DFT results

## Tl2HfI2Br4 (C2/m)
r2SCAN+rVV10 results
formation energy: -1.21 eV per atom

## KScGeS₄ (P2₁/m, No. 11)
r2SCAN+rVV10 results
field gradient Vzz (K): -0.93 ×10²¹ V/m²
field gradient's asymmetry (K): 0.87
quadrupole coupling size (K): 1.35 MHz
highest NQR line (K): 0.757 MHz
field gradient Vzz (Sc): -3.32 ×10²¹ V/m²
field gradient's asymmetry (Sc): 0.81

## antifluorite Rb2Se (Fm-3m)
r2SCAN+rVV10 results
computed least direct gap: 2.46 eV

## Sc-Ru-Ir compound Sc₆RuIr₅ (Cmmm, No. 65)
r2SCAN meta-GGA results
mean Bader charge (Sc): 1.61 e
mean Bader charge (Ru): -1.22 e
mean Bader charge (Ir): -1.68 e

## Ba-In-Sn-Bi compound Ba₂In₂SnBi₄ (C2/m, No. 12)
r2SCAN+rVV10 results
states at Fermi level with spin-orbit coupling: 0.40 per eV per atom

## Ca2YPaO6 (R3)
r2SCAN shifted to the HSE06 gap results
onset of direct absorption at 1 per μm: 5.59 eV
computed onset above band gap: 0.15 eV
onset of direct absorption at 10 per μm: 6.23 eV
direct absorption at 589 nm: 0.00 per μm
efficiency of an ideal solar cell 0.5 μm thick by direct absorption: 0.0 %

## cubic Laves phase YbRh₂
r2SCAN meta-GGA results
colour CIELAB (L*): 86
colour CIELAB (a*): 0.00
colour CIELAB (b*): 10
colour CIELAB (C*): 10

## CsCl-type lead monosulfide
r2SCAN meta-GGA results
interband ε2 (0.5 eV): 0.30
interband ε2 (0.75 eV): 0.25
interband ε2 (1 eV): 1.0
interband ε2 (1.25 eV): 2.1
interband ε2 (1.5 eV): 3.9
interband ε2 (2 eV): 6.3

## Ca-Cu compound CaCu₅ (R32, No. 155)
r2SCAN meta-GGA results
colour CIELAB (L*): 76
colour CIELAB (a*): 5
colour CIELAB (b*): 0.00
colour CIELAB (C*): 5

## Fr₃O₄At (Imm2, No. 44)
r2SCAN+rVV10 results
electron mass (along a): 0.72 m_e
electron mass (along c): 0.99 m_e
electron mass (along b): 3.3 m_e

## CuCoFeF6 (P42nm)
r2SCAN+U shifted to the HSE06 gap results
refractive index at 589 nm (across c): 1.10
refractive index at 589 nm (along c): 0.76

## La-In compound La₈In₃ (C2/m, No. 12)
r2SCAN meta-GGA results
resistivity times mean free path along worst axis: 39.1 ×10⁻¹⁶ Ω m²